Formula & Symmetry & Case & Functional & Remark & VBM depth below vacuum [eV] & experiment \\
\hline
GaS2 & P-1 & sheet, 2 layers & vdW-DF-cx & - & 4.85 & - \\
tin zinc telluride (SnZnTe₂) & P6₃mc, #186 & 2D sheet, 1-layer slab & TM & doubtful & 5.68 & - \\
yttrium copper oxide (YCuO₃) & Pnma, #62 & (100) facet, film 12.4 angstroms in thickness & PBEsol+U & - & 5.80 & - \\
mercury sulfide (HgS) & P4₂/mnm, #136 & (101) facet, film 14.4 angstroms in thickness & DFT (r2SCAN) & - & 6.04 & HgS (phase not stated): ionisation energy 5.9 eV (photoelectric threshold) \\
corundum-type In₂S₃ & - & (10-10) facet, film 3.8 angstroms in thickness & DFT (PBEsol) & - & 6.34 & - \\
ordered Mg₀.₄Cd₀.₆S & Imm2, #44 & (100) facet, film 8.1 angstroms in thickness & DFT (r2SCAN) & - & 6.49 & - \\
RbK₂H₂F & I4/mmm, #139 & (110) facet, film 11.2 angstroms in thickness & hybrid DFT (HSE06) & - & 4.29 & - \\
ordered Ga₀.₂Al₀.₈P₀.₂As₀.₈ & Imm2, #44 & (010) facet, film 10.0 angstroms in thickness & HSEsol & - & 5.83 & - \\
ordered AlAs₀.₄Sb₀.₆ & R3m, #160 & (11-20) facet, film 8.4 angstroms in thickness & DFT (PBEsol) & - & 5.04 & - \\
Sr2CdSb2 & Cmc21 & (100) surface, 9.5 Å film & hybrid DFT (HSE06) & - & 4.07 & - \\
Cs2TlAs & Amm2 & (010) surface, 5.6 Å film & hybrid DFT (HSE06) & - & 1.77 & - \\
SnGeSe4 & P-42c & (101) surface, 15.1 Å film & DFT (r2SCAN) & - & 5.40 & - \\
CaMg₂AsSb & P3m1, #156 & (11-20) facet, film 13.5 angstroms in thickness & DFT (PBEsol) & - & 4.29 & - \\
mercury zinc sulfide (HgZn₂S₃) & Imm2, #44 & (100) facet, film 7.8 angstroms in thickness & DFT (r2SCAN) & - & 6.17 & - \\
InSiS₃ & - & 2D sheet & hybrid DFT (HSE06) & - & 6.93 & - \\
Ba-Ca-Pd compound BaCa₃Pd & I4mm, #107 & (100) facet, film 5.7 angstroms in thickness & DFT (PBEsol) & - & 2.48 & - \\
Cs3F2Cl & P-3m1 & (10-10) surface, 15.2 Å film & hybrid DFT (HSE06) & - & 6.40 & - \\
HfZrS2Te2 & - & neutral Zr vacancy in a sheet, 36-atom cell & hybrid DFT (HSE06) & doubtful & 5.93 & - \\
wolframite-type GaTaO₄ & - & (010) facet, film 5.6 angstroms in thickness & r2SCAN+rVV10 & doubtful: the cells may differ in a second way, such as a distortion that only some of them made, so their differences needn't come from the stated change & 7.80 & - \\
ordered Cd₀.₂Zn₀.₈Se₀.₈Te₀.₂ & I-4m2, #119 & (100) facet, film 6.2 angstroms in thickness & DFT (PBEsol) & - & 5.30 & - \\
magnesium cadmium zinc sulfide (MgCd₂Zn₃S₆) & P31m, #157 & (10-10) facet, film 5.9 angstroms in thickness & DFT (r2SCAN) & - & 6.42 & - \\
Cs₂Pb₂STe₂ & C2/m, #12 & (010) facet, film 5.2 angstroms in thickness & DFT (r2SCAN) & - & 3.67 & - \\
At & Cmce, #64 & 2D sheet, 1-layer slab & rVV10 & - & 5.70 & - \\
LaTaN₂O & Pbcm, #57 & (010) facet, film 5.6 angstroms in thickness & DFT (PBEsol) & - & 4.29 & - \\
calcium indium bromide (CaInBr₃) & - & (010) slab, t ≈ 14 Å, outermost In atoms replaced with Tl & DFT (PBEsol) & - & 5.31 & - \\
lanthanum chromium oxide (La₂CrO₆) & C2/c, #15 & (001) facet, film 8.0 angstroms in thickness & optB88-vdW & - & 5.37 & - \\
NaLiTe & P4/nmm & (100) surface, 6.7 Å film & DFT (PBEsol) & - & 4.62 & - \\
CaMg2S3 & P-3m1 & (11-20) surface, 9.4 Å film & hybrid DFT (HSE06) & - & 5.27 & - \\
sodium yttrium thallium chloride (NaYTl₂Cl₆) & R-3, #148 & (11-20) facet, film 3.8 angstroms in thickness & HISS & - & 7.38 & - \\
niobium vanadium oxide (NbVO₅) & P2₁/m, #11 & (010) facet, film 5.5 angstroms in thickness & r2SCAN+D3(BJ) & - & 7.49 & - \\
ordered Ge₀.₂₅Si₀.₇₅ & I-42d, #122 & (110) facet, H-terminated 3.9 Å slab & hybrid DFT (HSE06) & - & 5.46 & - \\
CuGe2P3 & Imm2 & (100) surface, 7.6 Å film & DFT (r2SCAN) & - & 5.14 & - \\